DFT results

Q: What does r²SCAN give for Y2(O2)3 in R-3c?
A: The density is 4.94 g/cm³, the energy above competing phases is 180 meV/atom and the cohesive energy is 5.41 eV/atom.

Task: estimate the r2SCAN+rVV10 result for Al (100) [Fm-3m] on SrSnO3 (010) [Pnma] (remark: this method failed a lab check: work of separation).
Answer: work of separation 2.38 J/m²